First-principles data

Formula & System & Theory & Result \\
\hline
SiH3SiHSiH3_ad on the NiSi(111) facet terminated by both Ni and Si and already bearing CH2CHCH2 at a surface density of 1.7 nm⁻² & 1.16 nm² cell & rev-vdW-DF2 & net charge of the adsorbed species by Bader analysis -0.08 e; work-function difference between the surface with and without the adsorbate 0.20 eV; wavenumber of the stiffest harmonic adsorbate mode 2142 cm-1 \\
PF on Rh(100) & - & rev-vdW-DF2 & net charge of the adsorbed species by Bader analysis 0.06 e; ΔWF on adsorption, 1.16 nm² per adsorbate 0.20 eV; wavenumber of the stiffest harmonic adsorbate mode 779 cm-1 \\
SiH3SiH2 adsorbate on Mo5Si3(110), Si-terminated & - & rev-vdW-DF2 & net charge of the adsorbed species by Bader analysis -0.18 e; ΔWF on adsorption, 1.01 nm² per adsorbate -0.17 eV \\
acetic acid adsorbed on GaN(10-10), with one OH on each top Ga and one H on each top N & coverage 1.01 per nm², intact & r2SCAN+rVV10 & net charge of the adsorbed species by Bader partitioning -0.05 e; adsorption-induced vacuum level shift -0.19 eV \\